DFT results

Within LAK on r2SCAN geometries, an In atom (bonded to 5 O; to 6 O without the defect; 3.43 Å from the defect) (the lower in coupling of 2 such) at interstitial H (charge -1; as a hydroxyl; nearest metals Zn at 2.4 Å, Zn at 2.4 Å, Zn at 2.4 Å, Zn at 2.9 Å and Zn at 3.0 Å) in a-InGaZnO₄ (remark: such values missed their lab check, which had only other elements; a learned potential made the glass; metals trap two of the electrons, and in HSE06 such forms are almost never as stable as charge +1; includes a lasting rearrangement of the glass; the sign means little, as η is near 1) is found to have an indium-115 quadrupolar coupling C_Q of -115 MHz.
one added water molecule (whole or as two hydroxyls) in amorphous In-Ga-Zn oxide (In:Ga:Zn = 1:1:2) (Fermi level at the conduction band minimum, against water vapour) was studied in DD-PBE0 (remark: a learned potential made the glass; not checked against measurements, and a related check on crystals missed; without dispersion), where its standard deviation over sites beside voids of the formation energy (charge 0, as two hydroxyls) equals 0.32 eV and its standard deviation over sites beside voids of the formation energy (charge 0, as a whole molecule) equals 0.30 eV.
Within DFT-LDA, a one-layer-thick CuInP₂S₆ sheet with a CuInP₂S₆-type crystal structure (at -4% biaxial strain, uniform polarization reversal at fixed lattice) (remark: not checked against measurements) is found to have a switching barrier of 63.46 meV per 10-atom cell.
Within DD-PBE0 on r2SCAN+rVV10 geometries, rock-salt BaO is found to have a calculated VBM–CBM gap of 3.90 eV. As measured, it has a band gap of 3.98 eV (NaCl structure, 2 K, direct, at X).
Within GGA-PBEsol, diffusion of the Ni vacancy in bulk MnP-type NiSi (remark: not checked against measurements) is found to have an E_mig of 2.02 eV.
a single gas-phase pair of neutral O and Os atoms (lowest electronic state found, the interaction energy over the bare nuclei's repulsion) was studied in scalar-relativistic r2SCAN (remark: not checked against measurements), where its interatomic screening function at 0.2 Å separation equals 0.217, its interatomic screening function at 0.25 Å separation equals 0.166, its interatomic screening function at 0.3 Å separation equals 0.129, its interatomic screening function at 0.35 Å separation equals 0.101, its interatomic screening function at 0.4 Å separation equals 0.0793 and its interatomic screening function at 0.45 Å separation equals 0.0634.
Within detailed balance with unit sticking on optB88-vdW//rev-vdW-DF2, Mo(110) with adsorbed MoO₃ (remark: the same calculation in rev-vdW-DF2 missed its lab check on binding energies; some starts fell apart, so it may be short-lived) is found to have a lg(k_des/s⁻¹) at T = 200 °C of -47.3, a lg(k_des/s⁻¹) at T = 300 °C of -35.9 and a lg(k_des/s⁻¹) at T = 400 °C of -28.0.
Within GGA-PBEsol, the platinum thallium arsenide Pt₅TlAs [P4/mmm] (r2SCAN structure) is found to have an average Fermi velocity of 6.23 ×10⁵ m/s.
Within PBE0-D3(BJ) on r2SCAN+rVV10 geometries, the reaction Si-CH3 + H2O → Si-OH + CH4 of one molecule with one Si-CH3 bond in hydrogenated amorphous silicon carbonitride (SiCN:H) with 39% H (modelled as Si36N22C28H54) (at one 1.85 Å bond picked for a low product, with the attacked Si bonded to 2 N and 2 C, and the leaving C to 3 H and 1 Si at angles of 108°, 110° and 114° to the bond) (remark: barely checked against measurements; the glass is a bond-switching model; probably about 0.2 eV too low, to judge by coupled cluster on molecules) is found to have a barrier height ΔE‡ relative to the infinitely separated molecule and glass of 2.58 eV and an activation energy relative to the molecule's lowest-energy state next to the bond of 2.98 eV.
Within r2SCAN meta-GGA, Al_Cu–V_Cu defect complex in Cu-Al compound CuAl₂ [I4/mcm] (remark: this method missed its lab check on diffusion in compounds) is found to have a basal-plane migration energy of 1.55 eV, an activation enthalpy of diffusion perpendicular to c, ΔHf + ΔHm, at stoichiometry and 300 °C of 3.00 eV, a migration energy Em (∥ c) of 0.94 eV and an Ea of diffusion along [001], formation energy included, stoichiometric material at 300 °C of 2.40 eV.
Within HSE06 on r2SCAN geometries, an O atom (bonded to 1 In and 3 Zn at 1.98 to 2.12 Å) in non-crystalline In–Ga–Zn oxide with [In]:[Ga]:[Zn] = 2:1:1 (defect-free, quenched sample 6) (remark: such values missed their lab check; a learned potential made the glass) is found to have a ¹⁷O C_Q of -1.98 MHz.
Within LAK on r2SCAN geometries, an O atom (neighbours Ga at 1.84 Å (which has 3 O), Ga at 1.93 Å (5 O), Ga at 1.97 Å (4 O); 1.97 Å from the defect) at an O vacancy holding one H (charge 0; as H on metal; the missing O was bonded to 3 Ga; nearest metals Ga at 1.8 Å, Ga at 1.9 Å, Ga at 2.3 Å, Zn at 3.1 Å and Zn at 3.2 Å) in a-GaZnO (Ga:Zn = 1:1) (remark: not checked against measurements; a learned potential made the glass; this form is never the stable one in HSE06) is found to have a ¹⁷O isotropic hyperfine coupling constant of -94.0 MHz, a principal value of A(¹⁷O) with the smallest magnitude of -69.0 MHz, a ¹⁷O hyperfine coupling Ayy (intermediate-magnitude principal value) of -70.0 MHz and a largest-magnitude principal value of the ¹⁷O hyperfine tensor of -144 MHz.
the cleavage of adsorbed SiN(C(CH₃)(NCH₃))(CH₃) into surface-bound N,N'-dimethylacetamidinate and Si* on the (111) face of iridium (Me-amd: N,N'-dimethylacetamidinate) was studied in harmonic transition-state theory on r2SCAN+rVV10//rev-vdW-DF2 (remark: the same calculation in rev-vdW-DF2 missed its lab check on barriers), where its log10 kf(200 °C) in s⁻¹ equals 10.1, its log10 kf(300 °C) in s⁻¹ equals 10.5, its log10 kf(400 °C) in s⁻¹ equals 10.8 and its log₁₀(k_−1/s⁻¹), reverse step, per site with θ = 1 for each reacting adsorbate, T = 300 °C equals 7.6.
Within ωB97M-V/C-PCM//B3LYP-D4, Si–Si scission by OH⁻(aq) at SiH(OH)-Si in a Si(100) cluster model (edge site, H-terminated Si10 cage) (3 further explicit waters, etchant at 1 mol/L, associative path) (remark: this method missed its lab check; the change with temperature is unreliable) is found to have a log₁₀(k_TST/s⁻¹) per bond (80 °C, [etchant] = 1 M) of 4.2.
Within PBEsol on HSE06 geometries, Ti on Si's site next to a vacancy of Si in 4H-SiC [P63mc] (4H polytype, charge -2, spin 1, on the hexagonal site of Si and the quasi-cubic site of Si, about Cs symmetry, nucleus: Si with 4 C at 1.83 to 1.91 Å, 1.83 Å from the atom with the most spin, mean of 2 alike, the 2nd highest in isotropic coupling's size of 3 such) (remark: the isotropic part lacks core polarization) is found to have a Fermi-contact hyperfine coupling a for silicon-29 of 9.39 MHz and an axial spin-dipolar term b of the ²⁹Si A-tensor (A∥ = a_iso + 2b) of -0.40 MHz.
Within r2SCAN+rVV10, Ti(0001) with adsorbed HBr and no other surface species or termination layer (coverage 0.84 per nm², intact) (remark: the slab's magnetism is unchecked; the slab's magnetism is probably much exaggerated; at best metastable, as a reacted form is lower in r2SCAN+rVV10; some Bader basins are ill defined) is found to have a net Bader charge of the adsorbate of -0.08 e.